Simulation summary

fergusonite lutetium niobate(010) surface, thickness t = 5.4 Å; HSE; calculated energy band gap 5.6 eV
PtNi3 (I4/mmm), (100) surface, 3.6 Å film; HSE; calculated energy band gap 0.0 eV
HgZn2Te3 (P3m1), (11-20) surface, 8.8 Å film; r²SCAN; calculated energy band gap 1.6 eV
LiYPtGe (F-43m); LDA (VWN); calculated energy band gap 0.5 eV
GaB2P3 (Imm2), (100) surface, 10.1 Å film; GGA-PBEsol; calculated energy band gap 0.5 eV
Sc3Te2Se2 (C2/m), (110) surface, 11.1 Å film; HSE; calculated energy band gap 0.0 eV
Fe2AgAl3(110) surface (P4/mmm), thickness t = 8.1 Å; HSE; calculated energy band gap 0.0 eV
CoSn4 (P4/nbm), (100) surface, 9.3 Å film; r²SCAN; calculated energy band gap 0.0 eV
L21 GdPd2In; MS-B86bl; calculated energy band gap 0.0 eV
ordered HgSe0.2Te0.8(100) surface (I-4), thickness t = 5.1 Å; HSE; calculated energy band gap 2.5 eV
platinum diselenide (PtSe2) (R-3m), nanosheet, 1 monolayer; r²SCAN+rVV10; calculated energy band gap 1.6 eV; vs measured: PtSe2 (1T, P-3m1): band gap 1.79 eV (monolayer, scanning tunneling spectroscopy)
Ni2AgSn(010) surface (Ama2), thickness t = 9.6 Å; HSE; calculated energy band gap 0.0 eV